F_O in amorphous In-Zn oxide (In:Zn = 2:1), O site originally coordinated by three In at 2.04, 2.05 and 2.11 Å, Fermi level at the CBM, relative to ½F₂ and ½O₂ / HISS (remark: a learned potential made the glass; not checked against measurements; one site in one model; the ion has left its site, so it's more like an interstitial near a neutral vacancy) / E_f (q = -1): 0.49 eV
brookite TiO₂(001) (Pbca, free-standing slab, 6 cation layers), ε_∥ = +2% (biaxial), both faces clean, (hkl) in the 9.2 × 5.4 × 5.1 Å setting / r2SCAN+rVV10 (remark: not checked against measurements) / average bond length of 2-fold coordinated surface O: 1.84 Å / mean Bader charge q_B of μ_2-O at the surface: -1.13 e
bare Mo(110) slab, reaction CH3S* → CH3* + S* at a full inhibitor layer of methanethiol (bound by MeSH → CH3S* + ½ H2; 7.8 per nm²), 1.54 nm² periodic slab model / RPBE//r2SCAN+rVV10 (remark: r2SCAN+rVV10 missed its lab check on layers' densities and losses) / activation energy E_a: 0.84 eV
reaction MoCl* → Mo* + Cl* on Mo/N-terminated β-Mo2N(001) / harmonic transition-state theory on optB88-vdW//rev-vdW-DF2 (remark: the same calculation in rev-vdW-DF2 missed its lab check on barriers) / log10 k_fwd (s⁻¹) at 200 °C: 6.7 / log10 k_fwd (s⁻¹) at 300 °C: 7.7 / log10 k_fwd (s⁻¹) at 400 °C: 8.4 / log10 of the reverse rate constant in s⁻¹ at 300 °C, per site at unit coverages: 11.3
pristine monoclinic HfO₂(1̄11), surface Hf atom (bonded to 6 O, and to N of the adsorbate; 0.9 Å below the adsorbate-free surface's top heavy atom) beside reacted SiH2(NHtBu)2 (split into C4H12NSi (on Hf and O) and C4H10N (on Hf)), θ = 0.76 nm⁻² / PBEsol ΔSCF on r2SCAN+rVV10 geometries (remark: its lab check passed, but had no case like this; other products may be lower; less sure for a transition metal in a compound) / Hf 4f7/2 core-level shift with respect to the substrate line: 0.25 eV
(2×1) Ge(100) with one hydrogen atom chemisorbed on each atom of the surface dimers, etch step (*Ge)2(*GeH)GeH + NH3(g) → (*Ge)(*GeH)GeH(NH2) + *GeH (NH3 breaking the Ge-Ge back bond), lateral cell size: 1.28 nm² / r2SCAN+rVV10 (remark: its k-points omit Γ, so the gap may be too wide) / calculated initial thin-slab band gap including surface states: 1.38 eV / calculated transition-state bandgap of the thin slab with surface states: 1.29 eV / calculated gap between the highest occupied and lowest unoccupied levels of the thin slab with adsorbed products, including surface states: 1.42 eV
gas-phase reaction WCl5 → WCl4 + Cl / a collision-limit estimate on ωB97M-V//PBE0-D3(BJ) with Lindemann falloff (remark: not checked against measurements; spin-orbit coupling is treated only roughly) / upper bound on the rate constant as log10(k/s⁻¹), 300 °C, 100 Pa N₂: -6.5
C in fcc Ir at the Σ = 11 symmetric tilt boundary, GB plane (113), rotation axis [11̄0], A = 0.86 nm² per solute / RPBE (remark: only its sign in r2SCAN was checked against measurements) / free-surface minus interface segregation energy per solute atom (Rice-Wang, negative = embrittling), with the most stable site on either fracture surface: -1.56 eV
amorphous SiO₂ with 4.1×10¹⁴ OH/cm², reaction OH* + CF3COOH → O2CCF3* + H2O, 1.45 nm² periodic slab model / HSE06-D3(BJ)//r2SCAN+rVV10 (remark: not checked against measurements; one patch of a glass that a learned potential made; the slab has a lower form) / reaction energy from the separated reactants to the adsorbed products: -0.52 eV / reaction energy from the separated reactants to the separated products: 0.11 eV / energy of the separated products relative to the separated reactants, with surface annealing: -0.09 eV / reaction energy for desorption of the gaseous product: 0.63 eV
wurtzite GaN containing 16.7 at.% indium relative to total cations, film orientation (0001), +3% biaxial strain, single quasi-random Ga₄₀In₈N₄₈ supercell, mono-domain / PBEsol (remark: not checked against measurements) / elastic tensor component C11: 268 GPa / elastic tensor component C12: 83 GPa / elastic tensor component C13: 82 GPa / elastic tensor component C33: 289 GPa / elastic tensor component C44: 85 GPa
2×1-reconstructed (100) face of silicon with one hydrogen atom chemisorbed on every dimer atom, gain peak (mostly the O-C stretch of CH3 bonded to O) in the infrared difference spectrum (after less before, reacting groups only, field normal to the surface, 20 cm-1 line width) of the step Si-H* + Si(nPr)(OMe)3 → Si-Si(nPr)(OMe)2* + MeOH, slab model with a cell area of 1.2 nm² / r2SCAN+rVV10 (remark: the product may have lower forms) / harmonic frequency: 1077 1/cm
decomposition CH₂NH₂* → CHNH₂* + H* over MnP-structured RhSi (011), Si termination, axes b < a < c / r2SCAN+rVV10//rev-vdW-DF2 (remark: the same calculation in rev-vdW-DF2 missed its lab check) / activation energy (E_a) relative to the adsorbed reactant state: 0.88 eV
wurtzite GaN in P6₃mc, Mo interstitial (Moᵢ), total spin moment of 0 μB in the +4 charge state and 1 μB in the +3 charge state, with a metastable structure in the +3 charge state / HISS (remark: a lower electronic state was found; an unsure charge correction; such values missed their lab check) / ΔE_rel at q = +4, initial geometry q = +3: 1.31 eV / dimensionless Huang–Rhys coupling constant S for the defect relaxing in charge state +4 from its charge +3 geometry: 43 / 1D effective phonon energy ħΩ, charge +4, +4/+3 CCD: 28 meV / ΔE_rel at q = +3, initial geometry q = +4: 1.16 eV / dimensionless Huang–Rhys coupling constant S for the defect relaxing in charge state +3 from its charge +4 geometry: 44 / 1D effective phonon energy ħΩ, charge +3, +4/+3 CCD: 24 meV
2D NbOCl₂ (monolayer, NbOI₂ prototype), at +2% strain along the metal-oxygen chain axis with the other axis held, uniform polarization reversal at fixed lattice, s is the path length over all atoms / r2SCAN+rVV10 (remark: not checked against measurements) / polar displacement of the metals along the metal-oxygen chain axis at s = 0.07 Å: 0.17 Å / polar displacement of the metals along the metal-oxygen chain axis at s = 0.13 Å: 0.14 Å / polar displacement of the metals along the metal-oxygen chain axis at s = 0.22 Å: 0.09 Å / polar displacement of the metals along the metal-oxygen chain axis at s = 0.31 Å: 0.03 Å / polar displacement of the metals along the metal-oxygen chain axis at s = 0.4 Å: 0.00 Å
vapor-phase elimination of atomic I from AlBrI to give AlBr / ωB97M-V//ωB97X-D3(BJ) (remark: not checked against measurements) / energy required to break the bond at T = 0 K: 1.37 eV
RuAl deposition on Al-terminated RuAl(100) by thermal ALD with alternating exposures to first RuH₂(PF₃)₄ and then AlH₃(N(CH₃)₃), doses: 10 Pa for 2 s then 100 Pa for 10 s, with 5 s purges / a mean-field microkinetic model on optB88-vdW//rev-vdW-DF2 (worse than guessing on published processes) (remark: this model missed its lab check; growth from the precursor alone may be false; some by-products' volatility is assumed; the cycles deposit an excess of the co-reactant's metal, off the film's composition, with solid AlP favoured; the co-reactant alone keeps depositing its own metal; the outcome rests on a by-product's vapour pressure, which is very unsure) / net Al growth per cycle at 300 °C: 1400 atoms/nm² / net Ru growth per cycle at 300 °C: 0.55 atoms/nm²
fluorine substituting for oxygen in amorphous InGaZnO₄, where the host O had one 2.02 Å bond to Ga and three bonds to In of 2.11, 2.16 and 2.29 Å / DD-PBE0 (remark: a learned potential made the glass; not checked against measurements; one site in one model) / reaction energy for filling the oxygen vacancy with ½F₂ (charge state 0 → +1, Fermi level at the CBM, negative if favorable): -4.38 eV / reaction energy for filling the oxygen vacancy with ½F₂ (charge state +2 → +1, Fermi level at the CBM, negative if favorable): -4.49 eV
interstitial C at the asymmetric 22° grain boundary (10 -9 -1 7)/(5 -11 6 7) in hcp Ru, site ranked 31 of 101 from the most stable by a learned potential, 0.84 solute atoms per nm² / RPBE (remark: not checked against measurements; the solute changed the boundary's structure) / E_seg relative to the most stable site in bulk Ru (negative if bound): -1.09 eV
aqueous Si(OSiH₃)₂F-OSiH₃ + NH₂O⁻ reaction (Si–O cleavage, SiO₂ cluster model), 1 M etchant, 3 more waters treated explicitly, associative channel / ωB97M-V/C-PCM//B3LYP-D4 (remark: this method missed its lab check) / Gibbs free energy of the product complex relative to the separated reactants at 25 °C: -30.1 kJ/mol
a Si vacancy near the interface of SiO2 on the polar faces of 4H-SiC, 0.7 Å into the 4H-SiC from interface 1, the Si face, (0001), of 4H-SiC against SiO2, at a site bonded to 3 C + 1 O / HSE06 (remark: one site in one model; the defect moves or rebonds away from this site; includes a wider rearrangement of the stack; its rebonding leaves an atom further out short of a bond; not converged with the cell's size; a broken-symmetry spin state; this method missed its lab check) / effective correlation energy U_eff at charge state -1: -0.45 eV
amorphous indium gallium zinc oxide with an atomic ratio of In:Ga:Zn = 1:2:1, Ga atom (bonded to 5 O; 3.87 Å from the defect) at an O vacancy (charge +2; the missing O was bonded to 1 In and 2 Ga; nearest metals In at 1.8 Å, Ga at 1.9 Å, Ga at 2.2 Å, Ga at 3.5 Å and Zn at 3.7 Å) / LAK on r2SCAN geometries (remark: such values missed their lab check; a learned potential made the glass; includes a lasting rearrangement of the glass) / ⁷¹Ga quadrupolar coupling constant C_Q: 18.8 MHz
ZrSi₂ in Cmcm, P interstitial (Pᵢ) / r²SCAN (remark: not checked against measurements; a host atom left its site as it relaxed) / formation energy relative to the most stable P site in the extreme Zr-rich limit, where a native defect has zero formation energy: 3.85 eV / formation energy relative to the most stable P site in the extreme Si-rich limit, where a native defect has zero formation energy: 2.28 eV / formation energy relative to the most stable P site, at the midpoint of the chemical potential range: 3.06 eV
TiN(111), with a full layer of NH in the places of the next N, adsorbed product of the step N-H* + Hf(NMe2)4 → N-Hf(NMe2)3* + HNMe2, coverage 1.08 per nm² / r2SCAN on r2SCAN+rVV10 geometries (remark: an idealized termination; the product may have lower forms) / Φ (with adsorbate): 3.45 eV
fcc Ag grain boundary (Σ11, asymmetric tilt, planes (441)/(2̄2̄5), rotation axis [11̄0]) / r²SCAN (remark: not checked against measurements; a lower structure may exist; the work of separation may be too high; may not be converged; may depend on the cell's size) / work of separation into two free surfaces: 1.73 J/m²
the Si adatom on Si/Ti-terminated C49 TiSi2(130), ideal cut, lowest-energy termination / RPBE (remark: the same calculation in r2SCAN missed its lab check on pure metals' adatoms; a lower path may exist; uses lower magnetic states in which it wasn't relaxed; this ideal face wouldn't be stable in equilibrium) / migration energy barrier transverse to [001]: 0.82 eV
amorphous indium-gallium oxide (1:2 In:Ga), O atom (bonded to 3 Ga; 2.87 Å from the defect) (the higher in shift of 2 such) at an O vacancy (charge 0; the missing O was bonded to 2 In and 1 Ga; nearest metals Ga at 1.6 Å, In at 1.9 Å, In at 2.4 Å, Ga at 3.0 Å and Ga at 3.4 Å) / r²SCAN (remark: not checked against measurements; a learned potential made the glass; with the core hole its sign may differ) / initial-state contribution to the O 1s binding energy shift from the average over O atoms in the defect-free film: 0.72 eV / defect-induced initial-state shift in the O 1s binding energy of the same atom: 0.10 eV
Gd in place of Hf paired with a vacancy of O at the 180° domain wall on (010) in polar orthorhombic (Pca21) Hf0.5Zr0.5O2, with the tetragonal pattern reversed and the polar layers in register, which is locally Pbca, cations ordered in planes that alternate along c, charge +1, defect at (0, 0, 0) and (0.25, -0.25, -0.25) of the non-polar parent's cell, 3-fold O site, one defect per 53 Å² of wall / r2SCAN on r2SCAN+rVV10 geometries (remark: not checked against measurements; the defect partly reverses its neighbours; the defect changes its form as the wall passes; a layer can be half reversed, so the wall's places are only nominal; the defect's form is only metastable; uncorrected for its images' field, which can attract the wall) / domain-wall binding energy of the defect (positive = bound): -0.060 eV
gas-phase dissociative electron attachment e⁻ + AlCl3(NMe3) → AlCl2(NMe3)⁻ + Cl / PBE0-D3(BJ)//ωB97X-D3(BJ) (remark: not checked against measurements) / E_th (thermochemical, 0 K): 4.09 eV
the aqueous cleavage of the Si-O bond of Si(OH)3-OSi(OH)3 (a cluster model of SiO2) by water (helped by ethylenediamine), 3 further explicit waters, etchant at 1 mol/L, an alternative to the lowest path found, associative path / ωB97M-V/C-PCM//B3LYP-D4 (remark: this method missed its lab check) / Gibbs free energy of activation ΔG‡ at 25 °C for the greatest climb from the reactants or any previously reached minimum: 51.1 kJ/mol
Al3Ta in I4/mmm, Al on Ta's site paired with one Ta vacancy, D022 structure / RPBE (remark: the same calculation in r2SCAN missed its lab check on diffusion in compounds) / effective defect formation energy in the stoichiometric compound at 300 °C: 3.19 eV
wurtzite Al0.67Sc0.33N with B on 8.33% of the cation sites, (0001) film at +1% biaxial strain, one quasi-random Al28Sc16B4N48 cell / LDA (remark: not checked against measurements) / stiffened longitudinal acoustic velocity along c: 7.96 km s⁻¹
interstitial H in a stack of amorphous HfO₂ sandwiched between Ti₃AlC(001) electrodes, 9.2 Å from the electrode's outer plane at interface 1, in the amorphous HfO₂, 7.2×10¹³ per cm² / LAK (remark: one site in one model; includes a wider rearrangement of the stack; far spins add noise; only one void was searched; not checked against measurements) / E_f(E_F,electrode) relative to molecular H₂: -0.49 eV